DFT results

| compound | system | functional | remark | result |
|---|---|---|---|---|
| amorphous In-Ga-Zn-O (In:Ga:Zn = 2:3:1) | Ga atom (bonded to 5 O; 3.54 Å from the defect) at interstitial H (charge +1; as a hydroxyl; nearest metals Ga at 2.4 Å, Ga at 2.5 Å, Ga at 2.6 Å, In at 2.8 Å and Zn at 2.8 Å) | LAK on r²SCAN geometries | such values missed their lab check; a learned potential made the glass; the sign means little, as η is near 1 | NQCC C_Q for Ga-71 16.6 MHz |
| amorphous In-Ga-Zn-O (In:Ga:Zn = 1:4:1) | Ga atom (bonded to 5 O; 3.63 Å from the defect) at an O vacancy holding one H (charge -1; as H on metal; the missing O was bonded to 1 In and 2 Ga; nearest metals In at 1.8 Å, Ga at 1.8 Å, Ga at 2.4 Å, Ga at 3.2 Å and Ga at 3.3 Å) | r2SCAN | such values missed their lab check; a learned potential made the glass; metals trap two of the electrons, and in HSE06 such forms are almost never as stable as charge +1 | NQCC C_Q for Ga-71 -16.1 MHz; electric field gradient asymmetry parameter 0.25 |
| amorphous In-Ga-Zn oxide (In:Ga:Zn = 1:2:1) | Ga atom (bonded to 4 O at 1.82 to 1.85 Å), defect-free, quenched sample 8 | r²SCAN with semicore states | such values missed their lab check; a learned potential made the glass | NQCC C_Q for Ga-71 14.6 MHz |
| amorphous Ga-Zn oxide (Ga:Zn = 2:1) | Ga atom (bonded to 5 O at 1.87 to 2.00 Å), defect-free, quenched sample 5 | r²SCAN with semicore states | such values missed their lab check; a learned potential made the glass | NQCC C_Q for Ga-71 19.6 MHz |